DFT results

| Formula | System | Theory | Remark | Bader charge of F (ground state) [e] | Bader charge of F (with the core hole, counting its charge) [e] | Adsorbate's gain of Bader electrons with the core hole (which overstates the charge transfer) | Range of the initial-state F 1s shifts over the like atoms (highest less lowest) [eV] |
|---|---|---|---|---|---|---|---|
| amorphous Al2O3 with 7.2 OH per nm² | F atom (in F5Mo; bonded to Mo; one of 4 alike) of reacted MoF6 (split into F5MoO (with O from the slab, with no bond to the surface) and F (on Al)), coverage 0.90 per nm² | r2SCAN on r2SCAN+rVV10 geometries | one small patch, and a learned potential made the glass; the surface is metastable, as it has a lower form; includes a rearrangement of the slab; other products may be lower | -0.62 | 0.03 | 0.18 | 0.32 |